DFT results

Calculations on CoNi3 (space group I4/mmm) with r2SCAN (remark: metallic, and in good metals electrons carry most of the heat) yield a ratio of bulk to shear moduli (K/G) of 2.23, a longitudinal sound velocity of 6.16 km s⁻¹, a transverse sound velocity of 3.27 km s⁻¹, a Debye velocity of 3.65 km s⁻¹, a θ_Debye of 496 K and a minimum phonon thermal conductivity of 1.5 W/m-K.
Calculations on Na3VF6 (space group P21/c) with r²SCAN+U yield a ratio of bulk to shear moduli (K/G) of 2.01, a longitudinal sound velocity of 5.28 km s⁻¹, a transverse sound velocity of 2.89 km s⁻¹, a Debye velocity of 3.22 km s⁻¹, a θ_Debye of 415 K and a minimum phonon thermal conductivity of 1.2 W/m-K.
Calculations on BaVF6 (space group P-1) with r²SCAN+U yield a ratio of bulk to shear moduli (K/G) of 2.08, a longitudinal sound velocity of 3.85 km s⁻¹, a transverse sound velocity of 2.08 km s⁻¹, a Debye velocity of 2.32 km s⁻¹, a θ_Debye of 288 K and a minimum phonon thermal conductivity of 0.77 W/m-K.
Calculations on ZnIn2TeS3 (space group P1) with r²SCAN+rVV10 yield a ratio of bulk to shear moduli (K/G) of 2.05, a longitudinal sound velocity of 3.73 km s⁻¹, a transverse sound velocity of 2.03 km s⁻¹, a Debye velocity of 2.27 km s⁻¹, a θ_Debye of 227 K and a minimum phonon thermal conductivity of 0.49 W/m-K.